formula & case & functional & remark & binding energy of H relative to interstitial H at 5.5 Å into the amorphous InGa$_{3}$Zn$_{2}$O$_{8}$, positive for bound, E$_{F}$ at the a-InGa$_{3}$Zn$_{2}$O$_{8}$ VBM [eV] & energy to release H to an interstitial site 5.5 Å into amorphous InGa$_{3}$Zn$_{2}$O$_{8}$, Fermi level at mid-gap of amorphous InGa$_{3}$Zn$_{2}$O$_{8}$ [eV] & binding energy relative to interstitial H 5.5 Å into amorphous InGa$_{3}$Zn$_{2}$O$_{8}$, bound positive, Fermi level at the amorphous InGa$_{3}$Zn$_{2}$O$_{8}$ conduction band edge [eV] \\
\hline
carbon on the oxygen site with added hydrogen near the interface of a-Al$_{2}$O$_{3}$ on a-InGa$_{3}$Zn$_{2}$O$_{8}$ & distance from interface 1 into the amorphous InGa$_{3}$Zn$_{2}$O$_{8}$: 1.8 Å & r2SCAN meta-GGA & one site in one model; includes a wider rearrangement of the stack; an unsure charge correction; its depth differs with its charge; the passivant doesn't stay bonded at the defect; not checked against measurements & -0.89 & -0.89 & -0.89 \\